Formula  Symmetry  Case  Method  Result
K$_2$Fe$_4$GeO$_9$  C2  -  PBE+U  volume 16 Å³/atom
BeCd$_4$Zn$_3$Te$_8$ (beryllium cadmium zinc telluride)  Pm  +2% (100) biaxial strain, out-of-plane dimension fixed  PBE+D3(BJ)  mean electron effective mass 0.10 m_e
Mn2Fe2PtNi5  P4mm  +1% uniaxial strain along [001], other dimensions held  RPBE  calculated band gap 0.0 eV
GaS  -  sheet  r²SCAN+rVV10  electron affinity 3.7 eV
ZnGaAlO$_4$ (zinc gallium aluminum oxide)  Imma  -1.2% equibiaxial strain in (001)  PBEsol  volume 10 Å³/atom
NaMoO$_2$ (sodium molybdenum oxide)  R$\bar{3}$m  -1.2% equibiaxial strain in (0001)  PBEsol  strain normal to the (0001) plane 0.690 %
Sn5S3Te2  I4/mmm  -  PET-OMat-S (machine-learned potential)  formation energy -0.3 eV/atom
graphite (C)  P6$_3$/mmc  -2.4% equibiaxial strain in (0001)  optB88-vdW  lowest optical phonon at the zone centre (negative if imaginary) 33.83 cm⁻¹